1. V2InC (space group P63/mmc), +1.5% uniaxial strain along [1-100]: MACE-MPA-0 (machine-learned potential) mean atomic volume 14 Å3/atom
2. rhombohedral IrRuSi4 (space group R-3m, #166): DFT (PBE) mean atomic volume 15 Å3/atom
3. monoclinic ZnCd3S2Se2 (space group Pm, #6): PET-MAD-S 1.6 (machine-learned potential) mean atomic volume 25 Å3/atom
4. rhombohedral NbTaLi2O6 (space group R-3, #148), biaxially strained by -2% in the (10-10) plane: MACE-MPA-0 (machine-learned potential) mean atomic volume 11 Å3/atom
5. orthorhombic Co3Rh (space group Cmmm, #65): DFT (PBE) mean atomic volume 12 Å3/atom
6. rhombohedral VLiO2 (space group R-3m, #166), ε_[0001] = -1%, uniaxial: PET-OMAD-S (machine-learned potential) mean atomic volume 8 Å3/atom
7. tetragonal LuSH (space group P4/nmm, #129): r2SCAN+rVV10 mean atomic volume 14 Å3/atom
8. cubic Ga12NiLa4 (space group Im-3m, #229): DFT (PBE) mean atomic volume 21 Å3/atom
9. orthorhombic AgAu3 (space group Pmmn, #59): DFT (PBE) mean atomic volume 18 Å3/atom
10. WNi2Al (space group Fm-3m): r2SCAN meta-GGA mean atomic volume 13 Å3/atom
11. tetragonal GeSc2S2Te2 (space group I-4m2, #119): DFT (PBEsol) mean atomic volume 24 Å3/atom
12. orthorhombic AgAuNi2 (space group Pmm2, #25), ε_[100] = -1%, uniaxial: MACE-MPA-0 (machine-learned potential) mean atomic volume 15 Å3/atom